First-principles data

crystal & symmetry & case & theory & net magnetic moment [μB per atom] \\
\hline
VTiMoS$_6$ & P3m1, no. 156 & on the lattice of WTiMoS6 & HSE06+D3(BJ) & 0.11 \\
Ta$_4$TiNbFe$_2$ & P4/mmm, no. 123 & - & r2SCAN & 0.13 \\
MgVO$_2$ & C2/m, no. 12 & - & HSE06 & 0.00 \\
Li$_2$RuO$_3$ & C2/c, no. 15 & C2 order with 56% unlike pairs & LDA & 0.17 \\